Computed values

* InGaZnO<sub>4</sub> (amorphous), reaction Zn-O + NH3 → Zn-NH2 + H-O of one molecule with one Zn-O bond, at one 1.97 Å bond picked as typical, with the attacked Zn bonded to 5 O, and the leaving O to 1 Zn and 3 In at angles of 92°, 115° and 139° to the bond, at the transition state: r²SCAN+rVV10 (remark: a learned potential made the glass; other bonds change too; the attacked bond doesn't fully break) QTAIM charge of the attacked Zn center 1.29 e, leaving O Bader charge -1.28 e, QTAIM charge of the molecule's N atom -1.35 e, Bader effective charge of the H atom that undergoes transfer 0.59 e